Calculated properties

Task: estimate the r²SCAN+SOC result for CuHg2InTe4 in Cm.
Answer: formation energy -0.27 eV per atom

Q: What does PBEsol on HSE06 bands+SOC give for InAl2N3 in I-4m2?
A: The electron mobility averaged over all directions at 300 K is 758.3 cm2/V·s, the μ_n (⊥ c, T = 300 K) is 715.4 cm2/V·s, the μ_e,∥c (300 K) is 844.2 cm2/V·s, the mean μ_e in the strained plane at 300 K is 715.4 cm2/V·s, the out-of-plane component of the electron mobility μ_n under in-plane strain (300 K) is 844.2 cm2/V·s and the directionally averaged hole mobility at 300 K is 21.89 cm2/V·s.

Task: estimate the BEEF-vdW result for PdNi2AgSn2 in Cmmm (under biaxial strain of +2.4% in the (100) plane) (remark: without LO-TO splitting).
Answer: ω_max(Γ) 209 1/cm

Q: What does MS1 give for CsPSSe2 in Immm (-1.6% uniaxial strain along [100])?
A: The calculated smallest valence-to-conduction band gap at the same k-point is 1.933 eV.

Task: estimate the DFT-LDA result for Ag4SiGeSe2S4 in Cm (remark: doubtful: it includes the strain energy of another functional's geometry).
Answer: formation energy -0.26 eV per atom

Task: estimate the r2SCAN meta-GGA result for CdHg2Zn2S5 in R3m.
Answer: lowest zone-center optical phonon frequency (negative if imaginary) 17.66 1/cm

Q: What does PBEsol+D4 give for Na2Li4PSb in Pmm2 (remark: doubtful: it relaxed to a cell whose proportions differ from the given one's by over 8%)?
A: The static relative permittivity is 14.1.

Q: What does r2SCAN meta-GGA give for Sr4Pt in P2/m?
A: The compression modulus is 16 GPa.

Q: What does DFT-LDA give for Li3SbSe2S2 in Fmm2?
A: The formation energy is -0.83 eV per atom.

Task: estimate the SCAN+rVV10 result for tetragonal SiS2 ([110], [001] shear strain component = +3.38%).
Answer: calculated smallest valence-to-conduction band gap at the same k-point 3.473 eV

Task: estimate the PET-MAD-S 1.6 (machine-learned potential) result for MgLiN in P42/mmc.
Answer: formation energy -0.63 eV per atom

Task: estimate the DFT (PBEsol) result for PtZnSi4N4 in P42/mcm (remark: without LO-TO splitting).
Answer: ω_max(Γ) 1308 1/cm

Task: estimate the PET-OMat-S (machine-learned potential) result for TiCuCoAl in F-43m.
Answer: compression modulus 155 GPa

Q: What does MN12-SX give for GaAl3SeTe5 in Pm (constrained to the GaSb3SeTe5 lattice)?
A: The calculated energy gap is 0.81 eV.

Q: What does SevenNet-l3i5 (machine-learned potential) give for ScNbS4 in P2/c?
A: The mean atomic volume is 21.5 Å3/atom.

Q: What does r2SCAN meta-GGA give for AgScGa in P6_3/mmc?
A: The formation energy is -0.37 eV per atom.